Computed values

orthorhombic ZnCaSrSbAs (space group Cmc2₁) by r2SCAN + spin-orbit coupling (remark: The undoped crystal's own electrons and holes change the coefficient by 10 μV/K or more up to 10¹⁸ per cm³ at 900 K, and the second set's often at heavier doping and lower temperature too. Those values hang on the gap, and on giving electrons and holes the same relaxation time. r2SCAN usually makes a gap too narrow. HSE06 gives these bands a gap of 0.83 eV) => intrinsic S at T = 300 K (DOS scattering model) 493 μV/K, intrinsic S at T = 600 K (DOS scattering model) 152 μV/K, intrinsic S at T = 900 K (DOS scattering model) 48 μV/K
orthorhombic Al₂Ca₃Ge₂ (space group Immm) by r2SCAN + spin-orbit coupling (remark: The undoped crystal's own electrons and holes change the coefficient by 10 μV/K or more up to 10²¹ per cm³ at 300 K, up to 10²¹ at 600 K and up to 10²¹ at 900 K, and the second set's often at heavier doping and lower temperature too. Those values, of which some even have their sign reversed, hang on the overlap, and on giving electrons and holes the same relaxation time. r2SCAN can close a real gap. HSE06 gives these bands no gap) => intrinsic S at T = 300 K (DOS scattering model) -9 μV/K, intrinsic S at T = 600 K (DOS scattering model) -12 μV/K, intrinsic S at T = 900 K (DOS scattering model) -9 μV/K
tetragonal TaRhSr₂O₆ (space group I4/m) by r2SCAN + spin-orbit coupling (remark: The undoped crystal's own electrons and holes change the coefficient by 10 μV/K or more up to 10¹⁸ per cm³ at 900 K, and the second set's often at heavier doping and lower temperature too. Those values hang on the gap, and on giving electrons and holes the same relaxation time. r2SCAN usually makes a gap too narrow. HSE06 gives these bands a gap of 2.99 eV) => intrinsic S at T = 900 K (DOS scattering model) -854 μV/K
KYTe2 (space group R-3m) by r2SCAN + spin-orbit coupling => intrinsic S at T = 900 K (DOS scattering model) 464 μV/K
Zn5Te4Se (space group P3m1) by r2SCAN + spin-orbit coupling (remark: The undoped crystal's own electrons and holes change the coefficient by 10 μV/K or more up to 10¹⁸ per cm³ at 900 K, and the second set's often at heavier doping and lower temperature too. Those values hang on the gap, and on giving electrons and holes the same relaxation time. r2SCAN usually makes a gap too narrow. HSE06 gives these bands a gap of 1.22 eV) => intrinsic S at T = 600 K (DOS scattering model) -487 μV/K, intrinsic S at T = 900 K (DOS scattering model) -398 μV/K
orthorhombic Ba₂Si (space group Pnma) by r2SCAN + spin-orbit coupling (remark: The undoped crystal's own electrons and holes change the coefficient by 10 μV/K or more up to 10¹⁸ per cm³ at 300 K, up to 10¹⁹ at 600 K and up to 10²⁰ at 900 K, and the second set's often at heavier doping and lower temperature too. Those values, of which some even have their sign reversed, hang on the gap, and on giving electrons and holes the same relaxation time. r2SCAN usually makes a gap too narrow. HSE06 gives these bands a gap of 0.32 eV) => intrinsic S at T = 300 K (DOS scattering model) -191 μV/K, intrinsic S at T = 600 K (DOS scattering model) -109 μV/K, intrinsic S at T = 900 K (DOS scattering model) -93 μV/K
Cu2HgGeSe2S2 (space group C2) by r2SCAN + spin-orbit coupling (remark: The undoped crystal's own electrons and holes change the coefficient by 10 μV/K or more up to 10¹⁹ per cm³ at 300 K, up to 10²⁰ at 600 K and up to 10²⁰ at 900 K, and the second set's often at heavier doping and lower temperature too. Those values, of which some even have their sign reversed, hang on the gap, and on giving electrons and holes the same relaxation time. r2SCAN usually makes a gap too narrow. HSE06 gives these bands a gap of 0.74 eV) => intrinsic S at T = 300 K (DOS scattering model) -77 μV/K, intrinsic S at T = 600 K (DOS scattering model) -45 μV/K, intrinsic S at T = 900 K (DOS scattering model) -34 μV/K
monoclinic ScSe₂ (space group C2/m) by HSE06 + spin-orbit coupling => intrinsic S at T = 600 K (DOS scattering model) 223 μV/K, intrinsic S at T = 900 K (DOS scattering model) 116 μV/K
rhombohedral PtS₂ (space group R3̄m) by r2SCAN + spin-orbit coupling (remark: The undoped crystal's own electrons and holes change the coefficient by 10 μV/K or more up to 10¹⁸ per cm³ at 900 K, and the second set's often at heavier doping and lower temperature too. Those values hang on the gap, and on giving electrons and holes the same relaxation time. r2SCAN usually makes a gap too narrow. HSE06 gives these bands a gap of 1.77 eV) => intrinsic S at T = 600 K (DOS scattering model) -844 μV/K, intrinsic S at T = 900 K (DOS scattering model) -520 μV/K
BaCuAs (space group P63/mmc) by r2SCAN + spin-orbit coupling (remark: The undoped crystal's own electrons and holes change the coefficient by 10 μV/K or more up to 10²⁰ per cm³ at 300 K, up to 10²⁰ at 600 K and up to 10²⁰ at 900 K, and the second set's often at heavier doping and lower temperature too. Those values, of which some even have their sign reversed, hang on the overlap, and on giving electrons and holes the same relaxation time. r2SCAN can close a real gap. HSE06 gives these bands a gap of 0.10 eV) => intrinsic S at T = 300 K (DOS scattering model) 26 μV/K, intrinsic S at T = 600 K (DOS scattering model) 39 μV/K, intrinsic S at T = 900 K (DOS scattering model) 38 μV/K
AlSiP (space group P3m1) by HSE06 + spin-orbit coupling => intrinsic S at T = 900 K (DOS scattering model) -408 μV/K
orthorhombic PtScP (space group Pnma) by HSE06 + spin-orbit coupling => intrinsic S at T = 300 K (DOS scattering model) -15 μV/K, intrinsic S at T = 600 K (DOS scattering model) -23 μV/K, intrinsic S at T = 900 K (DOS scattering model) -29 μV/K
HfPdSi (space group Pnma) by r2SCAN + spin-orbit coupling (remark: The undoped crystal's own electrons and holes change the coefficient by 10 μV/K or more up to 10²⁰ per cm³ at 300 K, up to 10²¹ at 600 K and up to 10²¹ at 900 K, and the second set's often at heavier doping and lower temperature too. Those values, of which some even have their sign reversed, hang on the overlap, and on giving electrons and holes the same relaxation time. HSE06 gives these bands no gap) => intrinsic S at T = 300 K (DOS scattering model) -18 μV/K, intrinsic S at T = 600 K (DOS scattering model) -28 μV/K, intrinsic S at T = 900 K (DOS scattering model) -26 μV/K
BaLaAgSe3 (space group Cmcm) by r2SCAN + spin-orbit coupling => intrinsic S at T = 900 K (DOS scattering model) -612 μV/K
rhombohedral In₂CaAs₂ (space group R3̄m) by r2SCAN + spin-orbit coupling (remark: The undoped crystal's own electrons and holes change the coefficient by 10 μV/K or more up to 10¹⁸ per cm³ at 600 K and up to 10¹⁹ at 900 K, and the second set's often at heavier doping and lower temperature too. Those values hang on the gap, and on giving electrons and holes the same relaxation time. r2SCAN usually makes a gap too narrow. HSE06 gives these bands a gap of 0.45 eV) => intrinsic S at T = 300 K (DOS scattering model) -477 μV/K, intrinsic S at T = 600 K (DOS scattering model) -220 μV/K, intrinsic S at T = 900 K (DOS scattering model) -106 μV/K
orthorhombic GaBiSe₃ (space group Ama2) by r2SCAN + spin-orbit coupling (remark: The undoped crystal's own electrons and holes change the coefficient by 10 μV/K or more up to 10¹⁸ per cm³ at 900 K, and the second set's often at heavier doping and lower temperature too. Those values hang on the gap, and on giving electrons and holes the same relaxation time. r2SCAN usually makes a gap too narrow. HSE06 gives these bands a gap of 1.48 eV) => intrinsic S at T = 600 K (DOS scattering model) -947 μV/K, intrinsic S at T = 900 K (DOS scattering model) -602 μV/K